Calculated properties

HfZrO4 (HZO) (Pc), Ga_Hf–W_Hf, polar orthorhombic phase, Hf and Zr in alternate (001) planes, charge -1, spin 1, about C1 symmetry, nucleus: W with 7 O at 1.99 to 2.30 Å, part of the defect and with the most spin
functional: PBEsol on HSE06 geometries
remark: transition-metal guests' couplings missed their lab check; the orbital term is left out, and may be large; the isotropic part lacks core polarization
axial hyperfine parameter b for ¹⁸³W (with A∥ = a + 2b): 9.23 MHz

RuAl (ruthenium aluminide) (Pm-3m), K_Al defect, rich limits set by the pure elements or spontaneous vacancies, ignoring other compounds
functional: optB86b-vdW on r2SCAN geometries
remark: not checked against measurements
K impurity formation energy in the Ru-rich limit, referenced to bulk K: 6.26 eV
K impurity formation energy in the Al-rich limit, referenced to bulk K: 7.52 eV

zinc-blende ZnTe, substitutional B on the Zn site, charge +1, no free-carrier scattering, 1e20 defects/cm³
functional: HSE06 (partly with r2SCAN force constants) + T-matrix and Boltzmann transport
remark: the same calculation in r2SCAN missed its lab check on dopants that give free carriers; the defect's scattering is probably a little low
⟨τph-def⁻¹⟩ at 0.5 THz: 0.065 ns⁻¹
⟨τph-def⁻¹⟩ at 1 THz: 2.1 ns⁻¹
⟨τph-def⁻¹⟩ at 1.5 THz: 22 ns⁻¹
⟨τph-def⁻¹⟩ at 2 THz: 59 ns⁻¹

an O vacancy with added 2 H near the interface of amorphous HfO2 on amorphous SiO2, 2.0 Å into the amorphous HfO2 from interface 1
functional: HISS
remark: one site in one model; shallow levels aren't counted; the passivant doesn't stay bonded at the defect; the defect moves or rebonds away from this site
equilibrium trap charge state with EF at Ev of a-HfO2: 4 e
stable defect charge for the Fermi level at the bottom of the conduction band of amorphous HfO2: 0.00 e